Calculated properties

[HSE06 hybrid DFT] monoclinic ZrO2, Cl incorporated on the O sublattice neighboring F incorporated on the O sublattice, charge +1, spin 1/2, on the O site with 3 Zr at a mean 2.09 Å and the O site with 3 Zr at a mean 2.09 Å, about C1 symmetry: total spin population on the Cl atoms = 0.02 electrons, total spin population on the F atoms = 0.04 electrons, total spin population on the O atoms = 0.24 electrons, total spin population on the Zr atoms = 0.70 electrons